First-principles data

[r²SCAN+rVV10] trigonal ScCoNi₃As₄ (scandium cobalt nickel arsenide) (space group P3m1): atomic volume = 15.3 Å³/atom
[r²SCAN+rVV10] MnN (space group P63/mmc): formation energy = -0.43 eV atom⁻¹
[r²SCAN+U] monoclinic Mo₂O₅ (molybdenum oxide) (space group C2/c): maximum atomic magnetic moment μ_max = 1.52 μB, magnetisation μ0M = 0.00 T, energy of the lowest non-ferromagnetic order relative to the ferromagnetic state = -4.3 meV per magnetic atom
[r²SCAN] orthorhombic Rh₂PdSi₃ (rhodium palladium silicide) (space group Pnma): mass per unit volume = 7.79 g/cm³, electronic density of states at the Fermi level N(EF) = 0.22 per eV per atom